- monoclinic Sr₂SnSbP (space group Cm, no. 8): PBEsol enthalpy of mixing ΔH_mix from the Cmc21 end members Sr₂SnSb₂ and Sr₂SnP₂ 26.64 meV/atom
- rutile TiO₂, (001)-oriented surface, 7.4 Å slab: SevenNet-l3i5 (machine-learned potential) γ_surf 1.51 J/m²; vs experimental value: TiO2 (rutile, P42/mnm): mean surface energy 2.2 J/m² (calorimetry)
- rhombohedral LiMgH₃ (space group R3̄, no. 148), Co replacing Li, 1-in-8 replacement: WC net spin magnetisation per cell 2 μB, largest atomic spin magnetic moment 1.561 μB
- monoclinic NaLiH₆Si₄O₁₂ (space group Cc, no. 9): PBEsol harmonic average of the effective mass of holes over crystal directions 7.386 m_e, VRH shear modulus G 28.06 GPa, isotropic Young's modulus in the Voigt–Reuss–Hill (VRH) scheme 68.42 GPa, max. Γ phonon freq. (computed cell) 3466 cm^-1, enthalpy of mixing ΔH_mix from the Fdd2 end members NaH₃Si₂O₆ and LiH₃Si₂O₆ 0.087 meV/atom, ν (Hill average) 0.219
- Cs3GaF6 (space group R-3), (11-20) surface, 13.4 Å film: PBEsol γ_surf 0.22 J/m²
- tetragonal Y₂CoZn (space group P4/mmm, no. 123), (110)-oriented surface, 9.6 Å slab: HSEsol (remark: doubtful) WF 3.35 eV
- cubic Li₃NbO₄ (space group I4̄3m, no. 217), Sr replacing Nb, 1-in-4 replacement: evGW0@r²SCAN (remark: doubtful) calculated widest band gap in the vicinity of the Fermi level 3.234 eV
- PtCoO₂ delafossite, Mn replacing Co, 1-in-7 replacement: r²SCAN a-axis length 2.836 Å, unit-cell parameter c 17.88 Å, ⟨d_NN⟩ (dopant site, 6-fold coordination) 1.949 Å, relative change in volume per atom 1.488 %
- In4AsPSb2 (space group I-4): PBEsol K_0 51 GPa
- tetragonal Ir₂AuZn₃ (space group P4/mmm, no. 123), Al replacing Zn (next to 4 Au, 4 Ir and 6 Zn), 1-in-12 replacement: PET-OMat-S (machine-learned potential) substitution energy E_sub -1.19 eV
- monoclinic In₂Cu₂Sn (space group C2/c, no. 15): PBEsol K_0 76 GPa
- monoclinic AlB₅N₆ (space group C2, no. 5): HSE06 calculated band gap E_g 5.03 eV
- trigonal Al₆P₃AsSb₂ (space group P3m1, no. 156), Ge replacing Al (site 4 of 6), 1-in-18 replacement: TASK (remark: doubtful: the moment doesn't fit the electron count, so bands are partly filled on this k-mesh) net spin magnetisation per cell 0.594 μB, largest atomic spin magnetic moment 0.080 μB
- Ga3BNP3 (space group Amm2), neutral Ga-on-B antisite, 48-atom cell, from the pure elements: PBEsol energy of formation 0.05 eV
- tetragonal Ba₄PBiO (space group I4mm, no. 107), neutral Bi antisite on the P site, 35-atom cell, chemical potentials of the pure elements: r²SCAN+rVV10 energy of formation 0.03 eV
- LaZnSi (space group P63/mmc), In substituting for Si, 1 in 12: PET-OMat-S (machine-learned potential) substitution energy E_sub 0.94 eV
- orthorhombic ZrF₄ (space group Ccce, no. 68), free-standing 2D crystal, 3-layer: HSE06+D3 calculated band gap E_g 7.90 eV
- monoclinic SrMg₅S₆ (space group C2/m, no. 12): r²SCAN volume per atom 19.2 Å^3/atom
- tetragonal RbLiTe (space group P4/nmm, no. 129): r²SCAN+D3(BJ) (remark: doubtful) harmonic average of the effective mass of holes over crystal directions 0.805 m_e
- orthorhombic RuB (space group Immm, no. 71), (010)-oriented surface, 4.9 Å slab: r²SCAN calculated band gap E_g 0.00 eV
- tetragonal CoPt₂Al (space group P4/mmm, no. 123): PBEsol near-Fermi-level density of states (DOS, window half-width ≈ 0.4 eV) 1.052 states/eV per atom, spin polarization near the Fermi level -56.86 %, largest atomic spin magnetic moment 1.526 μB
- UPTe (space group I4/mmm), As substituting for P, 1 in 10: LDA near-Fermi-level density of states (DOS, window half-width ≈ 0.4 eV) 2.107 states/eV per atom, spin polarization near the Fermi level 59.20 %, net spin magnetisation per cell 14.49 μB, largest atomic spin magnetic moment 1.326 μB
- orthorhombic HfNiGe₂ (space group Pmn2₁, no. 31), (100)-oriented surface, 3.9 Å slab: PBEsol near-Fermi-level density of states (DOS, window half-width ≈ 0.2 eV) 0.418 states/eV per atom
- tetragonal Ca₂Ni₄CuGe₃ (space group P4̄m2, no. 115): r²SCAN a-axis length 4.070 Å, unit-cell parameter c 9.564 Å
- CoNi4Cu3 (space group P3m1), (11-20) surface, 4.9 Å film: PBEsol calculated band gap E_g 0.00 eV
- rhombohedral Ca₄Ag₂AuBi (space group R3̄m, no. 166): r²SCAN (remark: doubtful: the cell and its end members may not have kept one structure) enthalpy of mixing ΔH_mix from the R3̄m end members Ca₄Ag₃Bi and Ca₄Au₃Bi -0.331 meV/atom
- triclinic BaZnP₂O₇ (space group P1̄, no. 2), Ga replacing Zn, 1-in-4 replacement: DD-RSH-CAM calculated widest band gap in the vicinity of the Fermi level 4.266 eV, calculated HOMO-LUMO energy gap ΔE_HL 3.801 eV, net spin magnetisation per cell 1 μB, largest atomic spin magnetic moment 0.263 μB
- monoclinic Al₆PAs₄Sb (space group Pm, no. 6), Te replacing Sb, 1-in-4 replacement: r²SCAN calculated widest band gap in the vicinity of the Fermi level 1.405 eV, calculated HOMO-LUMO energy gap ΔE_HL 0.000 eV
- orthorhombic CdZn₇Se₂Te₆ (space group Pmm2, no. 25), neutral vacancy on the Se sublattice (site 2 of 2), 32-atom cell, chemical potentials of the pure elements: r²SCAN energy of formation 3.53 eV
- cubic Ti₆Ir₇Al₁₆ (space group Fm3̄m, no. 225), Cd replacing Al (13-fold site), 1-in-16 replacement: PBEsol substitution energy E_sub 1.72 eV
- orthorhombic Ti₄Cu₅Ag (space group Cmmm, no. 65): PET-OMat-S (machine-learned potential) ΔE_f -0.01 eV/atom
- orthorhombic LaAl (space group Cmcm, no. 63), Cd replacing Al (4-fold site), dopant: Cd, 25%: r²SCAN+SOC near-Fermi-level density of states (DOS, window half-width ≈ 0.4 eV) 0.641 states/eV per atom